Calculated properties

According to a mean-field microkinetic model on RPBE//rev-vdW-DF2 (worse than guessing on published processes), thermal atomic layer deposition of Ru on Ru(0001) from RuH₂(PF₃)₄ and HCOOH, with RuH₂(PF₃)₄ dosed first (doses: 10 Pa for 2 s then 100 Pa for 10 s, with 5 s purges) (remark: this model missed its lab check; no growth of Ru; that may be false, as this functional puts deposition too far uphill) has a net growth per cycle (GPC) of Ru at 100 °C of 0.00 atoms/nm², a net growth per cycle (GPC) of Ru at 200 °C of 0.00 atoms/nm², a net growth per cycle (GPC) of Ru at 300 °C of 0.00 atoms/nm² and a net growth per cycle (GPC) of Ru at 400 °C of 0.00 atoms/nm².
According to a mean-field microkinetic model on rev-vdW-DF2 (worse than guessing on published processes), thermal ALD of RuSi using Ru₃(CO)₁₂ followed by Si₃H₈ on Ru/Si-terminated CsCl-type RuSi(110) (doses: 10 Pa for 2 s then 100 Pa for 10 s, with 5 s purges) (remark: this model missed its lab check; growth from the precursor alone may be false; the model has no sink for the precursor's carbon, so any that stays limits growth; unlimited, CVD-like growth from an endless supply of gas, off the film's composition, with solid C favoured) has a net growth per cycle (GPC) of Ru at 200 °C of 460 atoms/nm², a net growth per cycle (GPC) of Si at 200 °C of 690 atoms/nm², a net growth per cycle (GPC) of Ru at 400 °C of 140000 atoms/nm² and a net growth per cycle (GPC) of Si at 400 °C of 210000 atoms/nm².